Calculated properties

non-crystalline Al₃O₃N, one Ne atom, at one cell's lowest site, centred 2.18 Å from the nearest atom of the undisturbed glass, closest contact Ne to Al 2.27 Å by r2SCAN+rVV10 (remark: not checked against measurements; a learned potential made the glass) → solution energy (from the free gas, negative if bound) 0.60 eV, zero-point correction to the solution energy 0.04 eV
hydroxylated monoclinic ZrO₂ (-111) facet with 4.5 μ-OH groups per nm², C atom (bonded to H and 2 C; one of 4 alike) of intact adsorbed MgCp2, coverage 0.75 per nm² by r2SCAN on r2SCAN+rVV10 geometries (remark: partly dissociated, with a bond stretched by over 18%; a bond of the surface opens) → Bader charge of C (ground state) 0.00 e, Bader charge of C (with the core hole, counting its charge) -1.23 e, adsorbate's gain of Bader electrons with the core hole (which overstates the charge transfer) 0.15, range of the initial-state C 1s shifts over the like atoms (highest less lowest) 0.21 eV